Task: estimate the GGA-PBEsol result for Fr3KBr4 [Cmmm].
Answer: enthalpy of formation -1.80 eV atom⁻¹

Q: What does HSE06 hybrid DFT give for RbMgCrBr6 [P312]?
A: The enthalpy of formation is -1.51 eV atom⁻¹.

Q: What does r2SCAN+D3(BJ)-ATM give for Sc2SbS [Pmmn]?
A: The enthalpy of formation is -1.61 eV atom⁻¹.

Q: What does r2SCAN meta-GGA give for WCu4 [I4/m]?
A: The enthalpy of formation is 0.40 eV atom⁻¹.

Task: estimate the DFT-LDA result for ScAl2 [P6/mmm].
Answer: enthalpy of formation -0.50 eV atom⁻¹
When ScAl2 (Fd-3m) is measured, the formation enthalpy is -141.6 kJ/mol, or -0.4892 eV/atom (reaction calorimetry).

Q: What does HSE06 hybrid DFT give for Co3AgAu2Sb6 [R-3] (remark: doubtful: it includes the strain energy of another functional's geometry)?
A: The enthalpy of formation is 0.05 eV atom⁻¹.

Q: What does SOGGA give for BaSrPt2Al3 [Cm] (remark: doubtful: it includes the strain energy of another functional's geometry)?
A: The enthalpy of formation is -0.71 eV atom⁻¹.

Task: estimate the GGA-PBEsol result for Y2Ni2O7 [Fd-3m].
Answer: enthalpy of formation -2.10 eV atom⁻¹

Q: What does GGA-PBEsol give for ScPd2Ga4 [R-3m]?
A: The enthalpy of formation is -0.65 eV atom⁻¹.

Q: What does r2SCAN meta-GGA give for SrLi2SiTe4 [P-421m]?
A: The enthalpy of formation is -0.71 eV atom⁻¹.

Q: What does PET-OMAD-S (machine-learned potential) give for Zr3TaSn2 [P-3m1]?
A: The enthalpy of formation is -0.40 eV atom⁻¹.

Q: What does MACE-MPA-0 (machine-learned potential) give for alpha-magnesium pyrophosphate?
A: The enthalpy of formation is -2.72 eV atom⁻¹.